Calculated properties

| Formula | Symmetry | Case | Functional | Remark | Result |
|---|---|---|---|---|---|
| added W atom in a-HfO2 | - | defect charge +4, energetically preferred site of each cell, arithmetic mean over cells | r2SCAN | this method missed its lab check; a learned potential made the glass | distance from W to its nearest atom 1.84 Å |
| SiC | P63mc | W on Si's site at the Si core of the Frank partial of vacancy type, 4H polytype, Burgers vector 1/4[0001], line along ⟨11-20⟩, fault plane (0001), lowest core structure found, one defect per 12.3 Å of line | r2SCAN | - | distance from W to its nearest atom (at the core, charge 0) 1.92 Å; Löwdin charge of W (at the core, charge 0) 0.85 e; distance of its best site from the core's centre (charge 0) 1.3 Å; excess Voronoi volume of its best site in the clean core (charge 0) 12.9 % |